Formula  Symmetry  Theory  Result
LaNi6Si4  P-6m2  DFT-r2SCAN  modulus of rigidity (G) 74.9 GPa; Young's modulus 197 GPa; Poisson's ratio σ 0.31; volumetric mass density 7.01 g/cm3; bulk modulus (K) 175 GPa; elastic anisotropy index Aᵁ 0.06
Pr2Ni3Ge5  Ibam  DFT-r2SCAN  Im ε_inter at ħω = 3 eV 14; Im ε_inter at ħω = 5 eV 11
Sr7Nb6O21  R-3  DFT-r2SCAN  bulk modulus 144 GPa
Zr2TaC3  Pnma  DFT-r2SCAN  shortest Ta–C bond length 2.24 Å; shortest Zr–C bond length 2.30 Å
Hf4N5  I4/m  DFT-r2SCAN  DOS(EF) 0.16 per eV per atom
C12H21NO3S  P2_1  r2SCAN+rVV10  occupation n_2p per N atom 3.8; occupied N 2p band center relative to the valence band maximum -4.42 eV; occupation n_3p per S atom 2.7; occupied S 3p band center relative to the valence band maximum -4.52 eV
C16H16Cl2N4O6  P-1  r2SCAN+rVV10  formation energy -0.38 eV per atom
YNbON2  Pmc2_1  DFT-r2SCAN  a-axis hole mass mh,a 0.95 m_e; hole effective mass along b 1.3 m_e; c-axis hole effective mass 1.4 m_e
NbVCo2Sn2  Pm  DFT-r2SCAN  shortest Co–Sn bond length 2.47 Å; shortest V–Co bond length 2.48 Å; shortest Nb–Co bond length 2.54 Å
AgCrPuO6  P-31c  r2SCAN+U  occupation n_5f per Pu atom 4.7; occupied Pu 5f band center relative to the Fermi level -2.84 eV; occupation n_2p per O atom 4.6; occupied O 2p band center relative to the Fermi level -3.72 eV
LaRhPtAl5  Imm2  DFT-r2SCAN  La-5d N(EF) per eV per La atom 0.41; La-4f N(EF) per eV per La atom 0.091; Rh-4d N(EF) per eV per Rh atom 0.33; Pt-5d N(EF) per eV per Pt atom 0.15; Al-3p N(EF) per eV per Al atom 0.23
potassium hexabromoniobate(IV) (K2NbBr6)  I4/mmm  r2SCAN+rVV10  shortest Nb–Br bond length 2.52 Å; shortest K–Br bond length 3.62 Å